monoclinic AuPtZr2 [#11] / r²SCAN / C46: 2.6 GPa
rhombohedral Al2Mg3Se6 [#146] / r²SCAN+rVV10 / C11: 56.6 GPa / C12: 24.7 GPa / C13: 25.0 GPa / C33: 78.5 GPa / C44: 15.9 GPa / C14: -0.1 GPa
tetragonal Al2LiPN4 [#121] / r²SCAN / C11: 307 GPa / C12: 94.6 GPa / C13: 161 GPa / C33: 249 GPa / C44: 186 GPa / C66: 138 GPa
orthorhombic SnErGe [#63] / r²SCAN / C11: 141 GPa / C12: 49.5 GPa / C13: 64.9 GPa / C22: 90.2 GPa / C23: 42.3 GPa / C33: 144 GPa